Calculated properties

[r²SCAN] C (Fd-3m, #227), substitutional palladium, -1 charge state with 3 unpaired e⁻: Pd self-force constant (same in all directions) = 38.5 eV/Å²